Calculations on Mg2PI (space group P3m1) with PBE+D3(BJ) yield a formation enthalpy of -0.68 eV atom⁻¹.